First-principles data

Compound	Symmetry	Functional	Volume per atom [Å^3/atom]
Sr3Mn6Si2	I-42m	PBE	19